Compound, Symmetry, System, Functional, Remark, Result, expt.
In2Ga3P4As, "Cm, no. 8", "(010) facet, d_slab = 4.0 Å", PBEsol, -, theoretical smallest direct gap 1.825 eV, -
Ge3Bi2S6, "R3m, no. 160", "neutral Bi interstitial, 33-atom host supercell", OFR2, -, density of states within about 0.4 eV of the Fermi level 0.166 states/eV per atom, -
RbFeO6I, "P312, no. 149", "(11-20) facet, d_slab = 7.5 Å", r2SCAN, -, electron affinity 6.14 eV, -
Zr3Zn3N, "Fd-3m, no. 227", "Cd-on-Zr substitution, on 1 of 12 sublattice sites", r2SCAN+SOC, -, substitution energy 2.18 eV, -
Nb2WB6, "R-3m, no. 166", -, r2SCAN-L, doubtful: it includes the strain energy of another functional's geometry, energy of formation -0.47 eV/atom, -
Mn3FePt2Ni6, "Pmm2, no. 25", "neutral vacant Ni site (site 3 of 3), 24-atom cell, chemical potentials of the pure elements", PET-OMat-S (machine-learned potential), -, defect formation energy 1.73 eV, -
Cr4NiGaS8, F-43m, "neutral S-on-Cr antisite, 28-atom cell", optPBE-vdW, -, density of states within about 0.4 eV of the Fermi level 0.367 states/eV per atom; spin polarisation near the Fermi level 44.27 %; net spin moment of the cell 19.55 μB; largest spin moment on one atom 2.739 μB, -
BaInAs, "Pnma, no. 62", -, LDA, doubtful: it includes the strain energy of another functional's geometry, energy of formation -0.89 eV/atom, -
Ca2Rh, "Fm-3m, no. 225", "(111) facet, d_slab = 3.9 Å", PBEsol, -, surface energy 0.61 J/m2, -
Co2AlSi, P4/mmm, "(110) surface, 7.6 Å film", PBEsol, -, density of states within about 0.2 eV of the Fermi level 0.875 states/eV per atom, -
Nb2AlSb3, P-4m2, "neutral Al-on-Sb antisite (8-fold site), 24-atom cell", r2SCAN, -, mean outward shift of the defect site's first shell of neighbours -0.049 Å; largest shift of a host atom 0.100 Å, -
RuAg6Ir2, "Immm, no. 71", -, TM, -, density of states within about 0.4 eV of the Fermi level 0.905 states/eV per atom, -
Ti6PdBi, Pm-3, -, MS-PBEl, -, density of states within about 0.4 eV of the Fermi level 1.065 states/eV per atom, -
Ag2In, "Cmcm, no. 63", -, PBEsol, -, density of states within about 0.2 eV of the Fermi level 0.270 states/eV per atom, -
Cd2Zn3Te5, "Cm, no. 8", -, BEEF-vdW, -, theoretical widest gap near the Fermi level 0.898 eV; theoretical gap between filled and empty levels 0.898 eV, "Cd0.4Zn0.6Te (alloy, zinc blende, F-43m): optical gap = 1.7 eV (film, direct; thermally evaporated, annealed at 400 C in Ar, UV-VIS-NIR spectroscopy)"
HfIn2, "I4_1/amd, no. 141", "(001) facet, d_slab = 6.7 Å", PBEsol, -, work function 4.14 eV, -
NbRh, "P2_1/m, no. 11", "(010) facet, d_slab = 6.8 Å", HSE03, doubtful: it includes the strain energy of another functional's geometry, surface energy 2.57 J/m2, -
IrNi, I41/amd, "(001) surface, 11.2 Å film", WC, -, work function 5.42 eV, -
AlB3As4, R3m, -, r2SCAN+SOC, -, theoretical smallest direct gap 1.016 eV, -
TiPt4S3Se7, P3m1, "neutral Se vacancy (site 1 of 7), 45-atom cell, from the pure elements", rVV10, -, defect formation energy 1.61 eV, -
Nb5Bi, "Cmmm, no. 65", "(100) facet, d_slab = 9.2 Å", AM05, -, density of states within about 0.2 eV of the Fermi level 0.934 states/eV per atom, -
Zr2Ti3Ni2, C2/m, -, PET-OMat-S (machine-learned potential), -, bulk modulus 115 GPa, -
Ti2Si3, "P6_3/mmc, no. 194", -, mBEEF, -, density of states within about 0.4 eV of the Fermi level 0.485 states/eV per atom, -
V2CoGa, "P4/mmm, no. 123", -, r2SCAN, -, lattice constant a 3.560 Å; lattice constant c 3.922 Å, -